First-principles data

WC gives Zn3Ge (Pm-3m) (on the lattice of Cu3Ge) a DOS within ~0.2 eV of EF of 0.259 states/eV per atom and a ⟨vF⟩ of 14.36 10⁵ m/s.
optB86b-vdW gives Ni2AlSi2 (P-3m1) a DOS within ~0.2 eV of EF of 0.281 states/eV per atom.
HSE06 predicts that Zr2Sn (I4/mmm) has a DOS within ~0.2 eV of EF of 0.385 states/eV per atom and a ⟨vF⟩ of 3.353 10⁵ m/s.
LAK predicts that PdMnO2 (R-3m) (on the lattice of PdCoO2) has a DOS within ~0.2 eV of EF of 0.395 states/eV per atom, a ⟨vF⟩ of 3.087 10⁵ m/s, a spin polarisation near the Fermi level of -58.49 % and a largest atomic spin magnetic moment of 2.188 μB.
GGA-PBEsol gives Ti2Sn (P6_3/mmc) (at 4 GPa) (remark: doubtful: the average over energy may be far from the value at the Fermi level itself, and can even change the other way) a DOS within ~0.2 eV of EF of 0.567 states/eV per atom.
HSE06 gives AgPtPd2 (P4/mmm) (remark: doubtful) a DOS within ~0.2 eV of EF of 0.657 states/eV per atom and a ⟨vF⟩ of 4.280 10⁵ m/s.
r²SCAN predicts that Ge2SiC (Pmm2) (+1.5% biaxial strain in the (001) plane) has a DOS within ~0.2 eV of EF of 0.199 states/eV per atom, a ⟨vF⟩ of 9.264 10⁵ m/s, a Drude plasma energy ħω_p averaged over directions of 5.604 eV and a (ρλ)_avg over directions of 16.09 10⁻¹⁶ Ω m².
r²SCAN+rVV10 gives BaRh (P6_3/mmc) a DOS within ~0.2 eV of EF of 0.581 states/eV per atom and a ⟨vF⟩ of 5.659 10⁵ m/s.
r²SCAN+rVV10 gives TiAg5 (P4/mmm) (on the lattice of HfAg5) a DOS within ~0.2 eV of EF of 0.465 states/eV per atom, a spin polarisation near the Fermi level of 18.13 % and a largest atomic spin magnetic moment of 1.039 μB.
r²SCAN+rVV10+SOC predicts that Mg2Zr2Ga (I4/mmm) has a DOS within ~0.2 eV of EF of 0.600 states/eV per atom.
LDA gives RuLiZn2 (Fm-3m) a DOS within ~0.2 eV of EF of 0.415 states/eV per atom.
rev-vdW-DF2 predicts that ZrTiMoLi (F-43m) has a DOS within ~0.2 eV of EF of 0.731 states/eV per atom and a ⟨vF⟩ of 3.832 10⁵ m/s.
GGA-PBEsol gives Cu4Sb (I4/m) a DOS within ~0.2 eV of EF of 0.293 states/eV per atom.
WC gives BaSrZn3O5 (Amm2) a DOS within ~0.2 eV of EF of 0.094 states/eV per atom.
AM05 predicts that WZn (P2_1/m) has a DOS within ~0.2 eV of EF of 0.319 states/eV per atom.
HSE06 gives SrAuSb (P-6m2) (+1.6% uniaxial strain along [11-20], other dimensions held) a DOS within ~0.2 eV of EF of 0.053 states/eV per atom, a strain energy of 2.772 meV/atom and a uniaxial normal stress (compression negative) of 1.966 GPa.